First-principles data

H$_4$K$_2$NP (Pm) by DFT (PBE) -> mean distance from N to its 2 nearest neighbours 1.033 Å, mean distance from P to its 2 nearest neighbours 1.433 Å
AlAsIn$_2$N$_2$ (Cm) by DFT (PBE) -> mean distance from N to its 2 nearest neighbours 2.014 Å, mean distance from As to its 2 nearest neighbours 2.566 Å